Calculated properties

transition-state theory with Eckart tunneling on ωB97M-V//ωB97X-D3(BJ) gives the protolytic elimination of HCl from TaCl3I2 + HI to form TaCl2I3 in the gas phase (remark: this method missed its lab check on rates) a log₁₀ of the second-order rate constant (cm³ molecule⁻¹ s⁻¹) in the infinite-pressure limit at 100 °C of -19.3, a log₁₀ of the second-order rate constant (cm³ molecule⁻¹ s⁻¹) in the infinite-pressure limit at 200 °C of -18.2, a log₁₀ of the second-order rate constant (cm³ molecule⁻¹ s⁻¹) in the infinite-pressure limit at 300 °C of -17.4 and a log₁₀ of the second-order rate constant (cm³ molecule⁻¹ s⁻¹) in the infinite-pressure limit at 400 °C of -16.8.
transition-state theory with Eckart tunneling on r2SCAN-D4//ωB97X-D3(BJ) gives the gas-phase protolysis Rh(Me-amd)(CO)2 + CH3SH → Rh(CH3S)(CO)2 + HMe-amd (HMe-amd: N,N'-dimethylacetamidine, Me-amd: N,N'-dimethylacetamidinate) (remark: the same calculation in ωB97M-V missed its lab check on rates) a log₁₀ of the second-order rate constant (cm³ molecule⁻¹ s⁻¹) in the infinite-pressure limit at 100 °C of -16.9, a log₁₀ of the second-order rate constant (cm³ molecule⁻¹ s⁻¹) in the infinite-pressure limit at 200 °C of -16.4, a log₁₀ of the second-order rate constant (cm³ molecule⁻¹ s⁻¹) in the infinite-pressure limit at 300 °C of -16.1 and a log₁₀ of the second-order rate constant (cm³ molecule⁻¹ s⁻¹) in the infinite-pressure limit at 400 °C of -15.8.
transition-state theory with Eckart tunneling on r2SCAN-D4//ωB97X-D3(BJ) predicts that the gas-phase reaction Rh(Me-amd)(CO)2 + Cl → Rh(CH3NC(CH3)NCH2)(CO)2 + HCl (Me-amd: N,N'-dimethylacetamidinate) (remark: not checked against measurements; in ωB97M-V at 300 °C it's limited by collisions, so only an upper bound; overstated, as the saddle lies below the reactants) has a log₁₀ of the second-order rate constant (cm³ molecule⁻¹ s⁻¹) in the infinite-pressure limit at 100 °C of -9.4, a log₁₀ of the second-order rate constant (cm³ molecule⁻¹ s⁻¹) in the infinite-pressure limit at 200 °C of -9.3, a log₁₀ of the second-order rate constant (cm³ molecule⁻¹ s⁻¹) in the infinite-pressure limit at 300 °C of -9.3 and a log₁₀ of the second-order rate constant (cm³ molecule⁻¹ s⁻¹) in the infinite-pressure limit at 400 °C of -9.3.
transition-state theory with Eckart tunneling on r2SCAN-D4//ωB97X-D3(BJ) predicts that the gas-phase reaction Mo(MeCp)(CO)(NO) + Si(OH)(CH3)(OSiH3)2 → MoH(OSi(CH3)(OSiH3)2)(MeCp)(CO)(NO) (second reactant: a molecular model of a silanol beside a methyl; surface modeled: a low-k organosilicate) (remark: not checked against measurements; overstated, as the saddle lies below the reactants) has a log₁₀ of the second-order rate constant (cm³ molecule⁻¹ s⁻¹) in the infinite-pressure limit at 100 °C of -10.1, a log₁₀ of the second-order rate constant (cm³ molecule⁻¹ s⁻¹) in the infinite-pressure limit at 200 °C of -11.5, a log₁₀ of the second-order rate constant (cm³ molecule⁻¹ s⁻¹) in the infinite-pressure limit at 300 °C of -12.5 and a log₁₀ of the second-order rate constant (cm³ molecule⁻¹ s⁻¹) in the infinite-pressure limit at 400 °C of -13.2.
transition-state theory with Eckart tunneling on r2SCAN-D4//ωB97X-D3(BJ) gives the gas-phase ligand-exchange reaction NbF5 + BBr3 → NbBrF4 + BBr2F (remark: not checked against measurements; overstated, as the saddle lies below the reactants) a log₁₀ of the second-order rate constant (cm³ molecule⁻¹ s⁻¹) in the infinite-pressure limit at 100 °C of -15.1, a log₁₀ of the second-order rate constant (cm³ molecule⁻¹ s⁻¹) in the infinite-pressure limit at 200 °C of -15.1, a log₁₀ of the second-order rate constant (cm³ molecule⁻¹ s⁻¹) in the infinite-pressure limit at 300 °C of -15.0 and a log₁₀ of the second-order rate constant (cm³ molecule⁻¹ s⁻¹) in the infinite-pressure limit at 400 °C of -14.9.
transition-state theory with Eckart tunneling on r2SCAN-D4//ωB97X-D3(BJ) predicts that the gas-phase ligand-exchange pathway from B(CH3)3 + SiH3N(CH3)2 to B(CH3)2(N(CH3)2) + SiH3CH3 (remark: not checked against measurements) has a log₁₀ of the second-order rate constant (cm³ molecule⁻¹ s⁻¹) in the infinite-pressure limit at 100 °C of -29.5, a log₁₀ of the second-order rate constant (cm³ molecule⁻¹ s⁻¹) in the infinite-pressure limit at 200 °C of -26.7, a log₁₀ of the second-order rate constant (cm³ molecule⁻¹ s⁻¹) in the infinite-pressure limit at 300 °C of -24.9 and a log₁₀ of the second-order rate constant (cm³ molecule⁻¹ s⁻¹) in the infinite-pressure limit at 400 °C of -23.6.
transition-state theory with Eckart tunneling on ωB97M-V//ωB97X-D3(BJ) predicts that the gas-phase protolysis Zr(N(CH3)2)4 + N2H4 → Zr(N(CH3)2)3(NH2NH) + HN(CH3)2 (remark: this method missed its lab check on rates; overstated, as the saddle lies below the reactants) has a log₁₀ of the second-order rate constant (cm³ molecule⁻¹ s⁻¹) in the infinite-pressure limit at 100 °C of -13.7, a log₁₀ of the second-order rate constant (cm³ molecule⁻¹ s⁻¹) in the infinite-pressure limit at 200 °C of -14.0, a log₁₀ of the second-order rate constant (cm³ molecule⁻¹ s⁻¹) in the infinite-pressure limit at 300 °C of -14.2 and a log₁₀ of the second-order rate constant (cm³ molecule⁻¹ s⁻¹) in the infinite-pressure limit at 400 °C of -14.2.
transition-state theory with Eckart tunneling on ωB97M-V//ωB97X-D3(BJ) gives the protolytic elimination of H2 from GeH3OH + H2O to form GeH2(OH)2 in the gas phase (remark: this method missed its lab check on rates) a log₁₀ of the second-order rate constant (cm³ molecule⁻¹ s⁻¹) in the infinite-pressure limit at 100 °C of -35.5, a log₁₀ of the second-order rate constant (cm³ molecule⁻¹ s⁻¹) in the infinite-pressure limit at 200 °C of -31.0, a log₁₀ of the second-order rate constant (cm³ molecule⁻¹ s⁻¹) in the infinite-pressure limit at 300 °C of -27.9 and a log₁₀ of the second-order rate constant (cm³ molecule⁻¹ s⁻¹) in the infinite-pressure limit at 400 °C of -25.7.
transition-state theory with Eckart tunneling on ωB97M-V//ωB97X-D3(BJ) predicts that the gas-phase abstraction Mo(PhEt)2 + CH3 → Mo(cyclo[C(CHCH3)CHCHCHCHCH])(PhEt) + CH4 (PhEt: ethylbenzene) (remark: not checked against measurements) has a log₁₀ of the second-order rate constant (cm³ molecule⁻¹ s⁻¹) in the infinite-pressure limit at 100 °C of -18.3, a log₁₀ of the second-order rate constant (cm³ molecule⁻¹ s⁻¹) in the infinite-pressure limit at 200 °C of -17.3, a log₁₀ of the second-order rate constant (cm³ molecule⁻¹ s⁻¹) in the infinite-pressure limit at 300 °C of -16.5 and a log₁₀ of the second-order rate constant (cm³ molecule⁻¹ s⁻¹) in the infinite-pressure limit at 400 °C of -15.9.
transition-state theory with Eckart tunneling on PBE0-D3(BJ)//ωB97X-D3(BJ) gives the gas-phase abstraction SiH3N(CH3)2 + NH2 → SiH3N(CH2)(CH3) + NH3 a log₁₀ of the second-order rate constant (cm³ molecule⁻¹ s⁻¹) in the infinite-pressure limit at 100 °C of -13.0, a log₁₀ of the second-order rate constant (cm³ molecule⁻¹ s⁻¹) in the infinite-pressure limit at 200 °C of -13.0, a log₁₀ of the second-order rate constant (cm³ molecule⁻¹ s⁻¹) in the infinite-pressure limit at 300 °C of -13.0 and a log₁₀ of the second-order rate constant (cm³ molecule⁻¹ s⁻¹) in the infinite-pressure limit at 400 °C of -12.9.
transition-state theory with Eckart tunneling on ωB97M-V//ωB97X-D3(BJ) gives the gas-phase protolysis SiH(N(CH3)2)3 + HCOOH → Si(N(CH3)2)3(OCHO) + H2 (remark: this method missed its lab check on rates) a log₁₀ of the second-order rate constant (cm³ molecule⁻¹ s⁻¹) in the infinite-pressure limit at 100 °C of -31.1, a log₁₀ of the second-order rate constant (cm³ molecule⁻¹ s⁻¹) in the infinite-pressure limit at 200 °C of -27.8, a log₁₀ of the second-order rate constant (cm³ molecule⁻¹ s⁻¹) in the infinite-pressure limit at 300 °C of -25.7 and a log₁₀ of the second-order rate constant (cm³ molecule⁻¹ s⁻¹) in the infinite-pressure limit at 400 °C of -24.1.
transition-state theory with Eckart tunneling on CCSD(T)//ωB97X-D3(BJ) gives the formation of Rh(CH2CHCH2)(NH2)2(CO) from Rh(CH2CHCH2)(CO) and N2H4 by gas-phase oxidative addition (remark: the same calculation in ωB97M-V missed its lab check on rates; spin-contaminated; may be far slower at low pressure; its basis overbinds saddles with such heavy atoms, so the barrier is probably too low) a log₁₀ of the second-order rate constant (cm³ molecule⁻¹ s⁻¹) in the infinite-pressure limit at 100 °C of -20.3, a log₁₀ of the second-order rate constant (cm³ molecule⁻¹ s⁻¹) in the infinite-pressure limit at 200 °C of -19.1, a log₁₀ of the second-order rate constant (cm³ molecule⁻¹ s⁻¹) in the infinite-pressure limit at 300 °C of -18.3 and a log₁₀ of the second-order rate constant (cm³ molecule⁻¹ s⁻¹) in the infinite-pressure limit at 400 °C of -17.6.
transition-state theory with Eckart tunneling on ωB97M-V//ωB97X-D3(BJ) predicts that the gas-phase abstraction Ru(CH3)Cp(CO)2 + NH2 → Ru(CH2)Cp(CO)2 + NH3 (remark: not checked against measurements) has a log₁₀ of the second-order rate constant (cm³ molecule⁻¹ s⁻¹) in the infinite-pressure limit at 100 °C of -15.5, a log₁₀ of the second-order rate constant (cm³ molecule⁻¹ s⁻¹) in the infinite-pressure limit at 200 °C of -15.1, a log₁₀ of the second-order rate constant (cm³ molecule⁻¹ s⁻¹) in the infinite-pressure limit at 300 °C of -14.8 and a log₁₀ of the second-order rate constant (cm³ molecule⁻¹ s⁻¹) in the infinite-pressure limit at 400 °C of -14.5.
transition-state theory with Eckart tunneling on CCSD(T)//ωB97X-D3(BJ) predicts that the protolytic elimination of H2 from GeH3OCH3 + CH3OH to form GeH2(OCH3)2 in the gas phase (remark: the same calculation in ωB97M-V missed its lab check on rates; its basis overbinds saddles with such heavy atoms, so the barrier is probably too low) has a log₁₀ of the second-order rate constant (cm³ molecule⁻¹ s⁻¹) in the infinite-pressure limit at 100 °C of -34.7, a log₁₀ of the second-order rate constant (cm³ molecule⁻¹ s⁻¹) in the infinite-pressure limit at 200 °C of -30.5, a log₁₀ of the second-order rate constant (cm³ molecule⁻¹ s⁻¹) in the infinite-pressure limit at 300 °C of -27.7 and a log₁₀ of the second-order rate constant (cm³ molecule⁻¹ s⁻¹) in the infinite-pressure limit at 400 °C of -25.7.
transition-state theory with Eckart tunneling on r2SCAN-D4//ωB97X-D3(BJ) gives the protolytic elimination of HCl from Sn(CH3O)Cl3 + CH3OH to form Sn(CH3O)2Cl2 in the gas phase (remark: the same calculation in ωB97M-V missed its lab check on rates) a log₁₀ of the second-order rate constant (cm³ molecule⁻¹ s⁻¹) in the infinite-pressure limit at 100 °C of -19.0, a log₁₀ of the second-order rate constant (cm³ molecule⁻¹ s⁻¹) in the infinite-pressure limit at 200 °C of -18.0, a log₁₀ of the second-order rate constant (cm³ molecule⁻¹ s⁻¹) in the infinite-pressure limit at 300 °C of -17.4 and a log₁₀ of the second-order rate constant (cm³ molecule⁻¹ s⁻¹) in the infinite-pressure limit at 400 °C of -17.0.
transition-state theory with Eckart tunneling on PBE0-D3(BJ)//ωB97X-D3(BJ) predicts that the protolytic elimination of HCl from Ti(CH3O)3Cl + CH3OH to form Ti(CH3O)4 in the gas phase (remark: the same calculation in ωB97M-V missed its lab check on rates) has a log₁₀ of the second-order rate constant (cm³ molecule⁻¹ s⁻¹) in the infinite-pressure limit at 100 °C of -15.5, a log₁₀ of the second-order rate constant (cm³ molecule⁻¹ s⁻¹) in the infinite-pressure limit at 200 °C of -15.1, a log₁₀ of the second-order rate constant (cm³ molecule⁻¹ s⁻¹) in the infinite-pressure limit at 300 °C of -14.9 and a log₁₀ of the second-order rate constant (cm³ molecule⁻¹ s⁻¹) in the infinite-pressure limit at 400 °C of -14.8.
transition-state theory with Eckart tunneling on r2SCAN-D4//ωB97X-D3(BJ) gives the gas-phase protolysis Pt(MeCp)(CH3)2Cl + HCl → Pt(MeCp)(CH3)Cl2 + CH4 (remark: the same calculation in ωB97M-V missed its lab check on rates) a log₁₀ of the second-order rate constant (cm³ molecule⁻¹ s⁻¹) in the infinite-pressure limit at 100 °C of -29.8, a log₁₀ of the second-order rate constant (cm³ molecule⁻¹ s⁻¹) in the infinite-pressure limit at 200 °C of -26.4, a log₁₀ of the second-order rate constant (cm³ molecule⁻¹ s⁻¹) in the infinite-pressure limit at 300 °C of -24.1 and a log₁₀ of the second-order rate constant (cm³ molecule⁻¹ s⁻¹) in the infinite-pressure limit at 400 °C of -22.5.
transition-state theory with Eckart tunneling on PBE0-D3(BJ)//ωB97X-D3(BJ) predicts that the gas-phase protolysis TiCpCl3 + HBr → TiCpBrCl2 + HCl (remark: the same calculation in ωB97M-V missed its lab check on rates) has a log₁₀ of the second-order rate constant (cm³ molecule⁻¹ s⁻¹) in the infinite-pressure limit at 100 °C of -21.0, a log₁₀ of the second-order rate constant (cm³ molecule⁻¹ s⁻¹) in the infinite-pressure limit at 200 °C of -19.6, a log₁₀ of the second-order rate constant (cm³ molecule⁻¹ s⁻¹) in the infinite-pressure limit at 300 °C of -18.6 and a log₁₀ of the second-order rate constant (cm³ molecule⁻¹ s⁻¹) in the infinite-pressure limit at 400 °C of -17.9.
transition-state theory with Eckart tunneling on PW6B95-D3(BJ)//ωB97X-D3(BJ) predicts that the protolytic elimination of HCl from WCl2I3 + HI to form WClI4 in the gas phase (remark: the same calculation in ωB97M-V missed its lab check on rates; strong spin-orbit coupling is left out) has a log₁₀ of the second-order rate constant (cm³ molecule⁻¹ s⁻¹) in the infinite-pressure limit at 100 °C of -16.4, a log₁₀ of the second-order rate constant (cm³ molecule⁻¹ s⁻¹) in the infinite-pressure limit at 200 °C of -15.9, a log₁₀ of the second-order rate constant (cm³ molecule⁻¹ s⁻¹) in the infinite-pressure limit at 300 °C of -15.6 and a log₁₀ of the second-order rate constant (cm³ molecule⁻¹ s⁻¹) in the infinite-pressure limit at 400 °C of -15.3.
transition-state theory with Eckart tunneling on CCSD(T)//ωB97X-D3(BJ) predicts that the gas-phase ligand exchange MoOF4 + CH3CH(CH3)OH → MoO(CH3CH(CH3)O)F3 + HF (remark: the same calculation in ωB97M-V missed its lab check on rates; its basis overbinds saddles with such heavy atoms, so the barrier is probably too low) has a log₁₀ of the second-order rate constant (cm³ molecule⁻¹ s⁻¹) in the infinite-pressure limit at 100 °C of -14.2, a log₁₀ of the second-order rate constant (cm³ molecule⁻¹ s⁻¹) in the infinite-pressure limit at 200 °C of -14.4, a log₁₀ of the second-order rate constant (cm³ molecule⁻¹ s⁻¹) in the infinite-pressure limit at 300 °C of -14.5 and a log₁₀ of the second-order rate constant (cm³ molecule⁻¹ s⁻¹) in the infinite-pressure limit at 400 °C of -14.5.
transition-state theory with Eckart tunneling on PBE0-D3(BJ)//ωB97X-D3(BJ) predicts that the gas-phase ligand exchange RuOF4 + HN(CH3)2 → RuO(N(CH3)2)F3 + HF (remark: the same calculation in ωB97M-V missed its lab check on rates; overstated, as the saddle lies below the reactants) has a log₁₀ of the second-order rate constant (cm³ molecule⁻¹ s⁻¹) in the infinite-pressure limit at 100 °C of -9.4, a log₁₀ of the second-order rate constant (cm³ molecule⁻¹ s⁻¹) in the infinite-pressure limit at 200 °C of -9.4, a log₁₀ of the second-order rate constant (cm³ molecule⁻¹ s⁻¹) in the infinite-pressure limit at 300 °C of -9.7 and a log₁₀ of the second-order rate constant (cm³ molecule⁻¹ s⁻¹) in the infinite-pressure limit at 400 °C of -10.2.
transition-state theory with Eckart tunneling on r2SCAN-D4//ωB97X-D3(BJ) predicts that the formation of Cu(C2H5)I2 from CuI and CH3CH2I by gas-phase oxidative addition (remark: the same calculation in ωB97M-V missed its lab check on rates; needs a change of spin, so may be far slower; may be far slower at low pressure; a path in another spin may be far faster; backside and radical paths weren't searched) has a base-10 logarithm of the bimolecular rate constant in cm³ molecule⁻¹ s⁻¹ for the triplet path at 100 °C in the high-pressure limit of -28.6, a base-10 logarithm of the bimolecular rate constant in cm³ molecule⁻¹ s⁻¹ for the triplet path at 200 °C in the high-pressure limit of -25.3, a base-10 logarithm of the bimolecular rate constant in cm³ molecule⁻¹ s⁻¹ for the triplet path at 300 °C in the high-pressure limit of -23.1 and a base-10 logarithm of the bimolecular rate constant in cm³ molecule⁻¹ s⁻¹ for the triplet path at 400 °C in the high-pressure limit of -21.6.
transition-state theory with Eckart tunneling on PW6B95-D3(BJ)//ωB97X-D3(BJ) gives the gas-phase oxidative addition Ru(CH3)Cp(CO) + CH3OH → RuH(CH3O)(CH3)Cp(CO) (remark: the same calculation in ωB97M-V missed its lab check on rates; may be far slower at low pressure) a log₁₀ of the second-order rate constant (cm³ molecule⁻¹ s⁻¹) in the infinite-pressure limit at 100 °C of -21.0, a log₁₀ of the second-order rate constant (cm³ molecule⁻¹ s⁻¹) in the infinite-pressure limit at 200 °C of -19.9, a log₁₀ of the second-order rate constant (cm³ molecule⁻¹ s⁻¹) in the infinite-pressure limit at 300 °C of -19.0 and a log₁₀ of the second-order rate constant (cm³ molecule⁻¹ s⁻¹) in the infinite-pressure limit at 400 °C of -18.4.
transition-state theory with Eckart tunneling on ωB97M-V//ωB97X-D3(BJ) predicts that the gas-phase protolysis MgCp2 + HCOOH → Mg(HCOO)Cp + CpH (remark: this method missed its lab check on rates; overstated, as the saddle lies below the reactants) has a log₁₀ of the second-order rate constant (cm³ molecule⁻¹ s⁻¹) in the infinite-pressure limit at 100 °C of -12.2, a log₁₀ of the second-order rate constant (cm³ molecule⁻¹ s⁻¹) in the infinite-pressure limit at 200 °C of -12.6, a log₁₀ of the second-order rate constant (cm³ molecule⁻¹ s⁻¹) in the infinite-pressure limit at 300 °C of -12.8 and a log₁₀ of the second-order rate constant (cm³ molecule⁻¹ s⁻¹) in the infinite-pressure limit at 400 °C of -13.0.
transition-state theory with Eckart tunneling on PBE0-D3(BJ)//ωB97X-D3(BJ) predicts that the gas-phase addition WOCl4 + HF → W(OH)Cl4F (remark: not checked against measurements; may be far slower at low pressure) has a log₁₀ of the second-order rate constant (cm³ molecule⁻¹ s⁻¹) in the infinite-pressure limit at 100 °C of -23.3, a log₁₀ of the second-order rate constant (cm³ molecule⁻¹ s⁻¹) in the infinite-pressure limit at 200 °C of -21.2, a log₁₀ of the second-order rate constant (cm³ molecule⁻¹ s⁻¹) in the infinite-pressure limit at 300 °C of -19.8 and a log₁₀ of the second-order rate constant (cm³ molecule⁻¹ s⁻¹) in the infinite-pressure limit at 400 °C of -18.8.
transition-state theory with Eckart tunneling on ωB97M-V//ωB97X-D3(BJ) predicts that the gas-phase protolysis MoH2Cp2 + (CH3)3CNH2 → MoH((CH3)3CNH)Cp2 + H2 (remark: this method missed its lab check on rates) has a log₁₀ of the second-order rate constant (cm³ molecule⁻¹ s⁻¹) in the infinite-pressure limit at 100 °C of -54.3, a log₁₀ of the second-order rate constant (cm³ molecule⁻¹ s⁻¹) in the infinite-pressure limit at 200 °C of -46.1, a log₁₀ of the second-order rate constant (cm³ molecule⁻¹ s⁻¹) in the infinite-pressure limit at 300 °C of -40.7 and a log₁₀ of the second-order rate constant (cm³ molecule⁻¹ s⁻¹) in the infinite-pressure limit at 400 °C of -36.8.
transition-state theory with Eckart tunneling on r2SCAN-D4//ωB97X-D3(BJ) gives the gas-phase abstraction SiH3N(CH3)2 + O → SiH3N(CH2)(CH3) + OH a log₁₀ of the second-order rate constant (cm³ molecule⁻¹ s⁻¹) in the infinite-pressure limit at 100 °C of -9.2, a log₁₀ of the second-order rate constant (cm³ molecule⁻¹ s⁻¹) in the infinite-pressure limit at 200 °C of -9.2, a log₁₀ of the second-order rate constant (cm³ molecule⁻¹ s⁻¹) in the infinite-pressure limit at 300 °C of -9.1 and a log₁₀ of the second-order rate constant (cm³ molecule⁻¹ s⁻¹) in the infinite-pressure limit at 400 °C of -9.1.
transition-state theory with Eckart tunneling on PW6B95-D3(BJ)//ωB97X-D3(BJ) gives the reaction WO2Cl2(g) + SiHCl3(g) → WO2(SiCl3)Cl(g) + HCl(g) (remark: not checked against measurements) a log₁₀ of the second-order rate constant (cm³ molecule⁻¹ s⁻¹) in the infinite-pressure limit at 100 °C of -39.4, a log₁₀ of the second-order rate constant (cm³ molecule⁻¹ s⁻¹) in the infinite-pressure limit at 200 °C of -34.2, a log₁₀ of the second-order rate constant (cm³ molecule⁻¹ s⁻¹) in the infinite-pressure limit at 300 °C of -30.7 and a log₁₀ of the second-order rate constant (cm³ molecule⁻¹ s⁻¹) in the infinite-pressure limit at 400 °C of -28.3.
transition-state theory with Eckart tunneling on ωB97M-V//ωB97X-D3(BJ) gives the protolytic elimination of HCl from SnCl2F2 + HF to form SnClF3 in the gas phase (remark: this method missed its lab check on rates) a log₁₀ of the second-order rate constant (cm³ molecule⁻¹ s⁻¹) in the infinite-pressure limit at 100 °C of -20.5, a log₁₀ of the second-order rate constant (cm³ molecule⁻¹ s⁻¹) in the infinite-pressure limit at 200 °C of -19.0, a log₁₀ of the second-order rate constant (cm³ molecule⁻¹ s⁻¹) in the infinite-pressure limit at 300 °C of -17.9 and a log₁₀ of the second-order rate constant (cm³ molecule⁻¹ s⁻¹) in the infinite-pressure limit at 400 °C of -17.1.
transition-state theory with Eckart tunneling on PW6B95-D3(BJ)//ωB97X-D3(BJ) predicts that the insertion reaction SiCl(CH3)3 + GeH2 → CH3GeH2SiCl(CH3)CH3 in the gas phase (remark: the same calculation in ωB97M-V missed its lab check on rates; may be far slower at low pressure) has a log₁₀ of the second-order rate constant (cm³ molecule⁻¹ s⁻¹) in the infinite-pressure limit at 100 °C of -24.3, a log₁₀ of the second-order rate constant (cm³ molecule⁻¹ s⁻¹) in the infinite-pressure limit at 200 °C of -22.2, a log₁₀ of the second-order rate constant (cm³ molecule⁻¹ s⁻¹) in the infinite-pressure limit at 300 °C of -20.8 and a log₁₀ of the second-order rate constant (cm³ molecule⁻¹ s⁻¹) in the infinite-pressure limit at 400 °C of -19.7.
transition-state theory with Eckart tunneling on ωB97M-V//ωB97X-D3(BJ) gives gas-phase protolytic ligand exchange between VCl4 and HN(CH3)2 forming V(N(CH3)2)Cl3 and HCl (remark: this method missed its lab check on rates) a log₁₀ of the second-order rate constant (cm³ molecule⁻¹ s⁻¹) in the infinite-pressure limit at 100 °C of -17.6, a log₁₀ of the second-order rate constant (cm³ molecule⁻¹ s⁻¹) in the infinite-pressure limit at 200 °C of -16.9, a log₁₀ of the second-order rate constant (cm³ molecule⁻¹ s⁻¹) in the infinite-pressure limit at 300 °C of -16.4 and a log₁₀ of the second-order rate constant (cm³ molecule⁻¹ s⁻¹) in the infinite-pressure limit at 400 °C of -15.9.
transition-state theory with Eckart tunneling on r2SCAN-D4//ωB97X-D3(BJ) predicts that the gas-phase protolysis Rh(C2H4)2Cp + CH3C(O)OH → Rh(CH3C(O)O)(C2H4)2 + CpH (remark: the same calculation in ωB97M-V missed its lab check on rates; part of the path wasn't followed, so the barrier may be higher) has a log₁₀ of the second-order rate constant (cm³ molecule⁻¹ s⁻¹) in the infinite-pressure limit at 100 °C of -26.6, a log₁₀ of the second-order rate constant (cm³ molecule⁻¹ s⁻¹) in the infinite-pressure limit at 200 °C of -24.3, a log₁₀ of the second-order rate constant (cm³ molecule⁻¹ s⁻¹) in the infinite-pressure limit at 300 °C of -22.8 and a log₁₀ of the second-order rate constant (cm³ molecule⁻¹ s⁻¹) in the infinite-pressure limit at 400 °C of -21.7.